DFT results

Task: estimate the DFT (r2SCAN) result for anhydrous calcium sulfate (I-4).
Answer: net magnetic moment μ 0.0 μ_B/atom

Task: estimate the DFT (r2SCAN) result for CuGaSi2 (I4/mmm).
Answer: net magnetic moment μ 0.0 μ_B/atom

Task: estimate the DFT (r2SCAN) result for ZnNiCr4Te8 (F-43m) (remark: the magnetic order is undecided).
Answer: net magnetic moment μ 0.8 μ_B/atom

Q: What does r2SCAN+U give for Cu2CdMn(AsO4)2 (C2/m)?
A: The net magnetic moment μ is 0.0 μ_B/atom.

Q: What does DFT (r2SCAN) give for Y2BeSi2 (P4/mbm)?
A: The net magnetic moment μ is 0.0 μ_B/atom.

Task: estimate the DFT (r2SCAN) result for Ti4FeC5 (I4/m).
Answer: net magnetic moment μ 0.0 μ_B/atom

Task: estimate the r2SCAN+rVV10 result for Ni3Ga2Sb4 (I4/mmm).
Answer: net magnetic moment μ 0.0 μ_B/atom

Task: estimate the DFT (r2SCAN) result for ordered W0.5Mo1.5N3 (C2/m).
Answer: net magnetic moment μ 0.0 μ_B/atom